ordered Sn₀.₂₅Si₀.₂₅Ge₀.₅ (space group Pm, #6), uniaxial strain ε = +2% along [010]
functional: OFR2
theoretical bandgap energy: 0.00 eV

CuInSSe (space group Cc, #9)
functional: GGA-PBEsol
modulus of rigidity (Hill average): 24.61 GPa
polycrystalline Young's modulus (Hill): 66.00 GPa
maximum phonon frequency at Γ (simulation cell): 306.8 cm-1
VRH Poisson's ratio: 0.341
isotropic aggregate VP: 4.355 km/s
vt (polycrystal): 2.139 km/s

BeO₂Zn (space group I4̄2d, #122)
functional: PBEsol+D3(BJ)
theoretical lowest direct bandgap: 2.685 eV

Al3GaP2As2 (space group Amm2), -0.8% uniaxial strain along [100]
functional: GFN1-xTB (tight binding)
strain-induced change in total energy: 0.412 meV per atom
uniaxial stress (tension positive): -0.763 GPa